Calculated properties

α-cristobalite SiO2(101) with 4.9 single silanols per nm², S atom (in Cl2HMoOS; bonded to H and Mo; accepting an H bond from O) of the adsorbed product of the step O-MoOCl3* + H2S → O-MoOCl2(SH)* + HCl (earlier: MoOCl4 binds at O-H and loses Cl as HCl), coverage 0.61 per nm² | HSE06 ΔSCF on r²SCAN+rVV10 geometries (remark: its lab check passed, but had no case like this; the product may have lower forms) | S 2p3/2 XPS binding energy referred to the vacuum level of the surface before adsorption and calibrated to a single measured peak: 168.46 eV
gaseous tetraethyltin (SnEt4), Sn atom (bonded to 4 C), isolated molecule | r²SCAN on r²SCAN+rVV10 geometries | Bader effective charge of tin in the ground state: 1.48 e | final-state partial charge on Sn from Bader analysis, including the charge of the core hole: 1.54 e
B-doped wurtzite GaN with B on 16.7% of cation sites, stress-free, one quasi-random Ga40B8N48 cell, uniform polarization reversal through the layered hexagonal structure | r²SCAN (remark: not checked against measurements) | polarization reversal barrier: 384.8 meV per formula unit | E_reversed − E_initial (dopants fixed in place): 4.7 meV per formula unit
amorphous In-Ga-Zn oxide (In:Ga:Zn = 2:1:1), O atom (bonded to 1 In, 1 Ga and 1 Zn; 3.07 Å from the defect) at an O vacancy (charge +2; the missing O was bonded to 1 In and 2 Ga; nearest metals Ga at 2.3 Å, In at 2.5 Å, Ga at 2.6 Å, In at 3.1 Å and In at 3.6 Å) | LAK on r²SCAN geometries (remark: such values missed their lab check; a learned potential made the glass) | nuclear quadrupole coupling constant C_Q of ¹⁷O: 4.93 MHz
non-crystalline Al2O3 with 7.2 surface OH groups per square nanometer, reaction O-H* + AlMe2(OiPr) → O-AlMe(OiPr)* + CH4 (AlMe2(OiPr) = isopropoxodimethylaluminium), 1.11 nm² cell | optB88-vdW//r²SCAN+rVV10 (remark: r2SCAN+rVV10 missed its lab check on barriers; includes a surface proton's move; one patch of a glass that a learned potential made; the slab has a lower form) | activation energy from the adsorbed state: 0.77 eV
InGaZnO4 [P2/m, #10], vacancy–H complex (V_{In}–H_{i}), with its cations ordered, in its lowest form at each charge | DD-r²SCAN (remark: the supercell may bias an open shell's anisotropy; not checked against measurements) | strain derivative of the defect formation energy, dE_f/dε, for biaxial tension in the (001) plane, q = -1, EF at the VBM: 11 meV/% | formation energy strain slope, uniaxial tension ∥ [100], q = -1, EF − E_VBM = 0: 33 meV/%
ZrB2 [P6/mmm], AlB2-type structure, in shear on (11-22) along [-1-123], other stresses relaxed | r²SCAN | strain normal to the shear plane at 42% shear strain: 10.9 %
bare Ru(0001) surface, Ta atom (in Cl4Ta; bonded to 4 Cl, and to 2 Ru of the surface) of the adsorbed product of the step TaCl5 → TaCl4* + Cl*, coverage 0.99 per nm² | RPBE ΔSCF on r²SCAN+rVV10 geometries (remark: not checked against measurements; the product may have lower forms; less sure for a transition metal in a compound) | Ta 4f7/2 chemical shift from tantalum bonded to 5 Cl in the free TaCl5 molecule, vacuum-referenced by adding the adsorbate-free surface's work function: -4.50 eV
β-Si3N4(0001) slab with coverages of 6.0 nm⁻² for Si-H and 6.0 nm⁻² for NH, reaction Si-H* + BuSH → Si-SBu* + H2 (BuSH = butanethiol), 1.50 nm² cell, gas at 10 Pa | transition-state theory on ωB97M-V//r²SCAN+rVV10 (remark: r2SCAN+rVV10 missed its lab check on sticking probabilities) | Arrhenius activation energy referenced to the adsorbed state at 250 °C: 2.25 eV | log10 of the rate constant from the adsorbed state in s⁻¹ at 250 °C: -10.0 | base-10 logarithm of the reverse rate coefficient in s⁻¹ at 250 °C: -13.3 | log10 of the reactive sticking probability at 250 °C: -21.7
gas-phase ion-pair formation e⁻ + Zr(OiPr) → Zr⁺ + OiPr⁻ + e⁻ | PBE0-D3(BJ)//ωB97X-D3(BJ) (remark: not checked against measurements; an atom's spin-orbit lowering may be too small) | 0 K thermochemical limit for the reaction: 9.51 eV
pristine Mo(110), reaction MoO2(acac)2 → C10H13MoO6* + H* (by C-H scission; MoO2(acac)2 = bis(acetylacetonato)dioxomolybdenum) at a full inhibitor layer of butanethiol (bound by BuSH → C4H9S* + ½ H2; 5.9 per nm²), less one molecule per cell,, 1.54 nm² cell, gas at 10 Pa | transition-state theory on optB88-vdW//r²SCAN+rVV10 (remark: not checked against measurements; an unconfirmed saddle; with estimated vibrations) | Arrhenius activation energy referenced to the adsorbed state at 250 °C: 1.39 eV | log10 of the rate constant from the adsorbed state in s⁻¹ at 250 °C: -3.9 | log10 of the reactive sticking probability at 250 °C: -14.0
parallel bilayer of InSe in AbbA AbbA stacking, under a vertical pressure of 0.5 GPa, sites lettered from the bottom, anions in capitals | r²SCAN+rVV10 (remark: not checked against measurements) | energy (enthalpy) relative to AbbA BccB stacking: 118.01 meV per unit cell | van der Waals gap (distance between facing atomic planes): 3.753 angstrom
hydroxylated m-HfO2(-111) with terminal and bridging OH coverages of 2.3 and 2.3 nm⁻², surface O atom (bonded to 3 Hf, and to Si of the adsorbate; 1.2 Å below the adsorbate-free surface's top heavy atom) beside intact adsorbed Si(OEt)4, coverage 0.76 per nm² | r²SCAN ΔSCF on r²SCAN+rVV10 geometries (remark: its lab check passed, but had no case like this) | O 1s XPS binding energy referred to the vacuum level of the surface before adsorption and calibrated to a single measured peak: 535.46 eV | O 1s CLS relative to the substrate component: 0.25 eV | initial-state O 1s chemical shift referenced to the substrate signal: -0.09 eV | final-state relaxation term in BE(O 1s) − BE(substrate O 1s): 0.34 eV
gaseous MnO2⁻, quintet, anion of: manganese dioxide | B2GP-PLYP-D3(BJ)//ωB97X-D3(BJ) | electronic energy difference (triplet minus quintet): 0.02 eV
gaseous MgMe(NH2), name: amido(methyl)magnesium | CCSD(T)//ωB97X-D3(BJ) (remark: not checked against measurements; the ion is at best metastable) | EA_ad: 0.14 eV | vertical detachment energy of the anion: 0.58 eV
gaseous Hf(N(SiH3)2)(MeCp)(CH3)2 | ωB97X-D3(BJ) | dipole moment: 1.84 D
bare cubic TaN(100), distorted, Cl atom (bonded to Al, and to Ta of the surface; one of 2 alike) of intact adsorbed AlCl3, coverage 0.65 per nm² | r²SCAN ΔSCF on r²SCAN+rVV10 geometries (remark: its lab check passed, but had no case like this; the thin slab distorts; the surface is metastable, as it has a lower form; the slab is probably too thin, so it may be 0.4 eV off) | EB(Cl 2p3/2) (EF = 0, calibrated to one experimental line): 200.54 eV
reaction BCl(NH2)(g) + e⁻ → BCl⁺(g) + NH2(g) + 2e⁻ | B2GP-PLYP-D3(BJ)//ωB97X-D3(BJ) (remark: not checked against measurements) | 0 K thermochemical limit for the reaction: 13.88 eV
In-Zn-O in the amorphous phase (In:Zn at. ratio 1:2), O atom (bonded to 2 In and 2 Zn at 2.04 to 2.26 Å), defect-free, quenched sample 2 | LAK on r²SCAN geometries (remark: such values missed their lab check; a learned potential made the glass) | nuclear quadrupole coupling constant C_Q of ¹⁷O: -2.06 MHz
gaseous Ru(SiH3)(CO), name: carbonyl(silyl)ruthenium | ωB97M-V//ωB97X-D3(BJ) (remark: not checked against measurements) | adiabatic IE with rearrangement upon ionization: 7.04 eV
tetragonal (P42/nmc) HfO2 with Y on 6.25% of the cation sites and compensating vacancies on 1.56% of the O sites, stress-free, one quasi-random Hf30Y2O63 cell | PBEsol (remark: the same calculation in r2SCAN+rVV10 missed its lab check; linear only in small fields; functionals disagree widely) | mean static k value at fixed strain: 59.4 | minimum principal static dielectric constant (clamped, constant strain): 21.4 | intermediate principal component of the static permittivity tensor (clamped): 77.0 | highest principal component of the static clamped-strain permittivity: 79.6
gaseous RuHCl3⁺, doublet, rearranged, cation of: trichlorohydridoruthenium | B2GP-PLYP-D3(BJ)//ωB97X-D3(BJ) (remark: a ground state's spin is unsure) | electronic energy of the quartet relative to the doublet: -0.16 eV
gas-phase reaction Ta(SiH3)Cl4⁻ → TaCl4 + SiH3⁻ | ωB97M-V//ωB97X-D3(BJ) (remark: not checked against measurements) | fragmentation energy at 0 K: 2.91 eV
gas-phase DEA channel GaCl(OH)2 + e⁻ → GaCl(OH) + OH⁻ | B2GP-PLYP-D3(BJ)//ωB97X-D3(BJ) (remark: not checked against measurements) | 0 K thermochemical limit for the reaction: 2.56 eV
Si, As–Pt complex (As_{Si}–Pt_{Si}), charge -1, spin 1, about C3v symmetry, nucleus: Si with 4 Si at 2.36 to 2.37 Å, 3.8 Å from the atom with the most spin, mean of 6 alike | DD-PBE0 on HSE06 geometries (remark: the ground state is unsure; sensitive to the k-mesh) | net spin within the atom's Voronoi cell: 0.046 electrons
baddeleyite (ZrO2), Pt at the Zr position (Pt_{Zr}), charge 0, atom: O with 3 Zr at 2.07 to 2.13 Å, 2.9 Å from the defect | PBEsol ΔSCF on r²SCAN geometries (remark: such values missed their lab check) | oxygen 1s core-electron binding energy minus its value at the same site in the defect-free lattice: -0.64 eV | O 1s core-level binding energy shift relative to the average over O sites in the perfect crystal: -0.41 eV
wurtzite-type Al0.67Sc0.33N doped with beryllium on 4.17% of the cation sites and oxygen on 4.17% of the anion sites, stress-free, one quasi-random Al30Sc16Be2N46O2 cell, uniform polarization reversal through the layered hexagonal structure | r²SCAN (remark: not checked against measurements) | polarization reversal barrier: 101.1 meV per formula unit | E_reversed − E_initial (dopants fixed in place): 1.6 meV per formula unit | switched charge density along c divided by two (Ps): 109.6 μC cm⁻²
hydrogen at the Σ7 (321)[-111] symmetric tilt grain boundary in fcc iridium, one solute atom per 0.83 nm² | RPBE (remark: the same calculation in r2SCAN missed its lab check) | energy change on moving the solute from an interstitial site in bulk Ir to the most stable segregation site: -0.68 eV
OC(O)CC(O)CF2O* → CF2C(O)CC(O)O* + O* on Cu(111) | rev-vdW-DF2 (remark: this method missed its lab check) | activation energy from the adsorbed reactant: 1.34 eV
polar Pca2_1 Hf0.5Zr0.5O2(001) slab between the (110) faces of two platinum electrodes shorted together, 8 cation planes thick, ordered alloy, fcc Pt strained to fit the film, abrupt single-domain model, polarization counted from cubic fluorite, polarized from bottom to top, with one O moved from the film's outermost layer into the electrode at the top interface, one per 79 Å², neutral cell | r²SCAN+rVV10 (remark: not checked against measurements; the electrode is strained by up to 5.7%; an electrode reconstructed; the defect is spread over several sites; includes a change in the film far from the defect; includes the electrode's rearranging; an unfinished lab check has two electrodes in the wrong order) | energy to transfer that O atom into the electrode: 3.06 eV
pristine W(110), reaction SiH2I2 → SiH2I* + I* at a full inhibitor layer of (dimethylamino)trimethylsilane (bound by SiMe3(NMe2) → SiC5H14N* + ½ H2; 2.0 per nm²), less one molecule per cell,, 1.48 nm² cell, gas at 10 Pa | transition-state theory on r²SCAN+rVV10 (remark: not checked against measurements; an upper limit; other bonds change too; with estimated vibrations) | log10 of the net rate per site in s⁻¹ at 250 °C, ignoring competing reactions: 4.1 | log10 of the net rate per site in s⁻¹ at 400 °C, ignoring competing reactions: 4.1 | log10 of the net rate per site in s⁻¹ at 550 °C, ignoring competing reactions: 4.0
gas-phase dissociative electron attachment e⁻ + Si(OH)2(OMe)2 → Si(OH)2(OMe)⁻ + OCH3 | B2GP-PLYP-D3(BJ)//ωB97X-D3(BJ) (remark: not checked against measurements) | 0 K thermochemical limit for the reaction: 4.03 eV